Computed values

- TiTa2Te4 (space group C2/m, monoclinic): r2SCAN meta-GGA fractional change in magnetic moment per fractional change in volume 0.79, K 70.8 GPa
- YScIr (space group Pnma): r2SCAN meta-GGA per-atom electron population of the occupied Y(4d) states 2.0, Y 4d-band center vs. EF (occupied states) -2.23 eV, per-atom electron population of the occupied Sc(3d) states 1.8, Sc 3d-band center vs. EF (occupied states) -2.18 eV, per-atom electron population of the occupied Ir(5d) states 8.2, Ir 5d-band center vs. EF (occupied states) -2.80 eV
- SrIr2B2 (space group Fddd, orthorhombic): r2SCAN meta-GGA Ir–B nearest-neighbor distance 2.11 Å, Sr–B nearest-neighbor distance 3.07 Å
- Sb2Br9 (space group P-3m1, trigonal): r²SCAN+rVV10 small-sphere absorption in water over the 400–700 nm range 6.4 μm²/μm³, small-sphere absorption in water over the 700–1350 nm range 8.3 μm²/μm³